First-principles data

Within DFT (r2SCAN), Zn5STe4 [R-3m] is found to have a reflectance (589 nm) of 33.77 %, a refractive index at a wavelength of 589 nm of 3.631, an imaginary refractive index (589 nm) of 0.696, a refractive index at a wavelength of 193 nm of 1.276 and an imaginary refractive index (193 nm) of 1.927.
Within DFT (PBEsol), Hg3GeS2Se2 [Cmmm] (lattice fixed to that of Pb3GeS2Se2) is found to have a reflectance (589 nm) of 54.88 %, a refractive index at a wavelength of 589 nm of 3.347, an imaginary refractive index (589 nm) of 3.283, a refractive index at a wavelength of 193 nm of 1.235 and an imaginary refractive index (193 nm) of 1.283.
Within DFT (LDA), rock-salt HgO (initially in the B1 phase) is found to have a reflectance (589 nm) of 31.88 %, a refractive index at a wavelength of 589 nm of 2.973, an imaginary refractive index (589 nm) of 1.294, a refractive index at a wavelength of 193 nm of 1.478 and an imaginary refractive index (193 nm) of 1.520. Measurements on HgO (phase not stated) find a refractive index of 2.37 (at 589 nm, lower of two listed values).
Nb5Mo3 [P4/mmm] (at 5 GPa) was studied in DFT (PBEsol), where its reflectance (589 nm) equals 58.58 %, its refractive index at a wavelength of 589 nm equals 3.286, its imaginary refractive index (589 nm) equals 3.656, its refractive index at a wavelength of 193 nm equals 1.004 and its imaginary refractive index (193 nm) equals 2.907.